Calculated properties

We ran r²SCAN on tetragonal Ga1 Mg2 Ru2 [P4/mbm] and found that its volume is 16.8 Å³ per atom. When tetragonal Ga2 Ta3 [P4/mbm] is calculated with r²SCAN, the volume is 16.4 Å³ per atom.